{"compound": "O_i point defect near the interface of a-Al2O3 on a-SiO2", "system": "5.5 Å deep in the amorphous SiO2 measured from interface #1, number of Si bonds 2 for charge +1 e and 2 for charge -2 e", "method": "r2SCAN", "remark": "one site in one model; includes a wider rearrangement of the stack; the defect moves or rebonds away from this site; not converged with the cell's size; its depth differs with its charge; the same calculation in HSE06 missed its lab check", "0/-2 CTL referenced to the VBM of amorphous Al2O3 [eV]": 0.70}